r2SCAN+D3(BJ) run on ordered HfTe0.5Se1.5 (Cm) finished: volume = 26.9 Å³/atom